Calculated properties

At the harmonic transition-state theory on optB88-vdW//rev-vdW-DF2 level, *CF2CO → *CFCO + *F over Ru(0001) (remark: the same calculation in rev-vdW-DF2 missed its lab check on barriers) shows a log10 of the forward rate constant in s⁻¹ (200 °C) of 9.6, a log10 of the forward rate constant in s⁻¹ (300 °C) of 10.2, a log10 of the forward rate constant in s⁻¹ (400 °C) of 10.6, a log10 of the backward rate constant in s⁻¹ (300 °C, per site at unit coverages) of 2.8 and a log10 of the reaction probability per collision from the gas (300 °C) of 0.0.

According to harmonic transition-state theory on optB88-vdW//rev-vdW-DF2, the surface reaction Al(CH3)2Br_ads → Al(CH3)Br_ads + CH3_ads over Mo(111) (remark: the same calculation in rev-vdW-DF2 missed its lab check on barriers) has a log10 of the forward rate constant in s⁻¹ (200 °C) of 7.1, a log10 of the forward rate constant in s⁻¹ (300 °C) of 8.0, a log10 of the forward rate constant in s⁻¹ (400 °C) of 8.7, a log10 of the backward rate constant in s⁻¹ (300 °C, per site at unit coverages) of 8.4 and a log10 of the reaction probability per collision from the gas (300 °C) of 0.0.